First-principles data

Formula	Case	Method	Remark	N–N distance at the transition state (breaking bond) [Å]	Imaginary frequency of the transition state (magnitude, rigid slab) [cm-1]	net Bader charge of the adsorbate at the transition state [e]	ZPE correction to the forward barrier [eV]
elementary step NHNH* → 2NH* on the Ir(100) surface	-	rev-vdW-DF2	-	2.04	401	-0.79	-0.11
reaction N2H4* → 2 NH2* on Rh(211) precovered with 1.7 hfac per nm²	1.78 nm² cell, hfac: hexafluoroacetylacetonate	rev-vdW-DF2	the layer has a lower arrangement that the search missed; the search may have missed a lower arrangement of the layer	2.08	243	-0.01	-0.15